When gaseous AlHF2 (10 Pa partial pressure, N2 buffer gas at 100 Pa) is calculated with unimolecular rate theory on ωB97M-V//PBE0-D3(BJ) (remark: this method missed its lab check on main-group rates), the log10 of the total unimolecular decomposition rate constant in s⁻¹ at 100 °C, one-step channels is -30.2, the log10 of the total unimolecular decomposition rate constant in s⁻¹ at 200 °C, one-step channels is -21.3, the log10 of the total unimolecular decomposition rate constant in s⁻¹ at 300 °C, one-step channels is -15.6 and the log10 of the total unimolecular decomposition rate constant in s⁻¹ at 400 °C, one-step channels is -11.7. We ran HSE on amorphous indium gallium oxide (1:1 In:Ga) with one O replaced by F (at an O position whose bonds measured 1.82 and 2.01 Å to Ga and 2.16 and 2.20 Å to In before the defect was created) (remark: a learned potential made the glass; not checked against measurements; one site in one model) and found that its (-/+) thermodynamic transition level below the conduction band edge is -1.02 eV. When CH2CHCH(a) → CHCHCH(a) + H(a) on the Si-terminated (111) face of TiSi2, Strukturbericht C54 is calculated with r2SCAN+rVV10//rev-vdW-DF2 (remark: the same calculation in rev-vdW-DF2 missed its lab check; the surface itself rearranges), the reaction barrier measured from the adsorbed reactant is 0.82 eV. We ran HSE on Cl(C) in 4H-CSi (at the h site of C, total magnetic moment 1 μ_B for q = 0 and 0 μ_B for q = -1) and found that its ΔQ (0/-1) is 1.02 amu^½ Å and its largest atom displacement on changing charge state, 0/-1 is 0.13 angstrom. When the elementary step Al(N(CH3)2)3I* → Al(N(CH3)2)3* + I* over the Al-terminated (110) surface of γ-TiAl is calculated with harmonic transition-state theory on rev-vdW-DF2 (remark: this method missed its lab check on barriers), the lg(k_fwd/s⁻¹) at 200 °C is 4.9, the lg(k_fwd/s⁻¹) at 300 °C is 6.4, the lg(k_fwd/s⁻¹) at 400 °C is 7.5 and the log10 of the reverse rate constant in s⁻¹ at 300 °C, per site at unit coverages is 3.4. When a single gas-phase pair of neutral Zn and Pd atoms (pair energy minus the sum of the isolated-atom energies, lowest state found) is calculated with scalar-relativistic ωB97M-V (remark: not checked against measurements), the E_int at R = 1.3 Å is 37.84 eV, the E_int at R = 1.4 Å is 23.45 eV, the E_int at R = 1.5 Å is 14.27 eV, the E_int at R = 1.6 Å is 8.412 eV, the E_int at R = 1.8 Å is 2.320 eV and the E_int at R = 2 Å is -0.028 eV. We ran DD-r2SCAN on interstitial H next to interstitial H in monoclinic HfO2 (P21/c) (net spin 1 μB at charge +1 and 0 μB at charge 0, in a metastable form at charge +1) (remark: one charge is never the lowest (negative U); the host also self-traps holes; such values missed their lab check) and found that its E_opt (vertical), hole photoionization to the valence band from charge +1 is 6.51 eV. When interstitial hydrogen in amorphous In2O3 (site mean) is calculated with HSE06 (relaxed in HSE06) + transition-state theory with r2SCAN prefactors (remark: a learned potential made the glass; not checked against measurements; in r2SCAN it would probably ionise first at most sites; a larger cell would probably lower r2SCAN's barrier at some sites), the log₁₀ Γ (Γ in s⁻¹), minimum-barrier H hop between metal sites, charge -1, T = 100 °C is 2.8, the log₁₀ Γ (Γ in s⁻¹), minimum-barrier H hop between metal sites, charge -1, T = 250 °C is 5.8 and the log₁₀ Γ (Γ in s⁻¹), minimum-barrier H hop between metal sites, charge -1, T = 400 °C is 7.4. We ran r2SCAN+rVV10//rev-vdW-DF2 on the surface reaction Ti(NH3)F3_ads → Ti(NH2)F3_ads + H_ads on TiN(100), N/Ti termination (remark: the same calculation in rev-vdW-DF2 missed its lab check) and found that its reaction barrier measured from the adsorbed reactant is 0.49 eV. We ran r2SCAN+rVV10 on HfCp(NMe2)3 adsorbed on Ru(0001), with a full layer of H in fcc hollows (coverage 0.99 per nm², reacted: HfC11H24N3 (with H from the surface, unbound)) (remark: not checked against measurements; other products may be lower) and found that its E_ads for reactive adsorption from the gas phase (negative if exothermic) is -1.42 eV. We ran PBEsol on r2SCAN geometries on gold in place of an palladium atom in amorphous Pd78Cu6Si16 (mean of the per-site values) (remark: the same calculation in r2SCAN missed its lab check; a learned potential made the glass; some hops end in hardly any well; sites were chosen for an easy hop of the host's atom) and found that its activation energy offset from palladium self-diffusion by vacancy hopping (migration energy difference minus vacancy binding energy) is -0.19 eV. We ran LDA on rutile-structured TiO2 with Ti-site co-substitution of 1 Y and 1 V per 8-f.u. supercell (lowest-energy configuration found, relaxed to zero stress, space group Cm, parent rutile axes with a ≤ b) (remark: the same calculation in r2SCAN+rVV10 missed its lab check; functionals give different forms of the rutile cell; the cell is polar, so this may be a frozen ferroelectric's response; undoped rutile TiO2 comes out much too soft) and found that its soft-mode frequency along the a axis is 36 1/cm, its b-axis soft-mode frequency is 36 1/cm, its soft-mode frequency (E ∥ c) is 69 1/cm, its fractional soft-mode contribution to ε_ion along a is 0.14, its ratio of the soft-mode dielectric strength to the ionic permittivity along b is 0.14 and its relative contribution of the soft mode to the lattice dielectric constant along c is 0.44. When IrO2(OH)⁻ formation through loss of neutral OH in DEA to gaseous IrO2(OH)2 is calculated with CCSD(T)//ωB97X-D3(BJ) (remark: not checked against measurements; some of this molecule's thresholds have a large triples correction), the 0 K thermochemical threshold energy is -0.63 eV. We ran harmonic transition-state theory on r2SCAN+rVV10//rev-vdW-DF2 on the reaction SiH2I2* → SiH2I* + I* on Si-terminated TaSi2(10-12) (remark: the same calculation in rev-vdW-DF2 missed its lab check on barriers; it probably has a faster way to split) and found that its lg(k_fwd/s⁻¹) at 200 °C is 11.6, its lg(k_fwd/s⁻¹) at 300 °C is 11.6, its lg(k_fwd/s⁻¹) at 400 °C is 11.7 and its log10 of the probability of reaction per surface impingement from the gas at 300 °C is 0.0. When acetic acid adsorbed on bare monoclinic WO3(001) (undissociated, 0.92 molecules/nm²) is calculated with r2SCAN+rVV10, the surface preparation energy (distortion to the adsorption geometry) is 0.30 eV, the molecular deformation energy on adsorption is 0.13 eV, the interaction energy of the deformed adsorbate and surface is -1.90 eV and the nonlocal dispersion component of E_ads is -0.32 eV. We ran LAK on r2SCAN geometries on an O atom (bonded to 3 In and 2 Zn at 2.10 to 2.30 Å) in amorphous In-Zn oxide (In:Zn = 1:2) (defect-free, quenched sample 2) (remark: such values missed their lab check; a learned potential made the glass) and found that its oxygen-17 quadrupolar coupling C_Q is -1.80 MHz.